DFT results

GGA-PBEsol run on TaMoCo4 (space group F-43m), neutral Co vacancy, 24-atom cell, from the pure elements (remark: doubtful) finished: formation enthalpy = 2.00 eV
GGA-PBEsol run on hexagonal B2Re, S atom occupying a B lattice site (SB), substituted fraction x = 1/16 finished: density of electronic states g(E) within roughly 0.4 eV on either side of the Fermi level = 0.164 states/eV per atom
GGA-PBE run on In3GaAs2P2 (space group Amm2) finished: average volume per atom = 26.8 Å^3/atom
GGA-PBEsol run on CdH2O2, two-dimensional crystal finished: VBM depth below vacuum = 4.28 eV
PET-OMat-S (machine-learned potential) run on orthorhombic CPbSiSn (space group Pmm2, #25) (remark: doubtful: it includes the strain energy of another functional's geometry) finished: ΔE_f = 0.41 eV/atom
r²SCAN run on monoclinic C2NbPTa2 (space group Pm, #6) finished: cell length a = 5.532 angstrom, lattice parameter b = 3.035 angstrom, unit cell dimension c = 5.640 angstrom, volumetric mass density = 10.13 g/cm3, mean NN distance = 2.198 angstrom, average distance d_avg from P to the 5 nearest atoms = 2.513 angstrom
MACE-MPA-0 (machine-learned potential) run on MnFeCoGa (space group F-43m), neutral Fe-on-Ga antisite, 32-atom cell, from the pure elements finished: formation enthalpy = 0.90 eV
GGA-PBEsol run on monoclinic IrPd3 (space group P21/m, #11), (010) slab, film 5.8 angstroms in thickness finished: mean NN distance = 2.632 angstrom, film thickness measured between the outermost atomic centers = 3.926 angstrom, separation of the closest pair of atoms = 2.551 angstrom
GGA-PBEsol run on L12 AuPd3 finished: ΔH_mix from the Fm-3m end members Au and Pd = -27.48 meV/atom
PBEsol+U run on rhombohedral AlBi2FeO6 (space group R3, #146) (remark: not the ground state) finished: largest local magnetic moment (spin contribution) = 4.146 Bohr magnetons
PBE+D3(BJ) run on trigonal AlO3Sc (space group P3m1, #156), two-dimensional crystal, 1-layer finished: mean NN distance = 1.849 angstrom, geometric thickness (center to center of the outermost atoms) = 4.444 angstrom, cell length a = 3.123 angstrom
GGA-PBE run on orthorhombic Ge2TaTi (space group Amm2, #38), (010) slab, film 6.0 angstroms in thickness (remark: doubtful: it includes the strain energy of another functional's geometry) finished: γ_surf = 1.64 J/m²
HSE06@PBE run on CsGaS2-mC16 (space group C2/c), (001) surface, 16.6 Å film finished: calculated energy gap = 3.69 eV
LDA run on trigonal PtSe8Sn3 (space group P-3m1, #164), neutral Se monovacancy (VSe) (site 3 of 4), 36 atoms per supercell (remark: doubtful) finished: net spin magnetization integrated over the cell = 0.004 Bohr magnetons
GGA-PBEsol run on Fe3Co (space group Pmma), (100) surface, 4.0 Å film finished: WF = 4.86 eV
PET-OMat-S (machine-learned potential) run on orthorhombic Ge3Si2Sn3 (space group Fmm2, #42) finished: polycrystalline shear modulus in the Voigt-Reuss-Hill approximation = 33.97 GPa, Hill-averaged Young's modulus = 83.37 GPa, highest phonon frequency at q = 0 for the cell used in the calculation = 340.1 1/cm, formation energy referenced to the P-4m2 phases of Ge3Si and Sn3Si = 21.46 meV/atom, Poisson's ratio from the Hill-averaged bulk and shear moduli = 0.227, Vickers hardness H_V from an empirical formula = 5.130 GPa